crystal, symmetry, system, functional, workfunction [eV]
CaGePd, P21/c, "(010) surface plane, slab thickness = 5.7 Å", hybrid DFT (HSE06), 3.57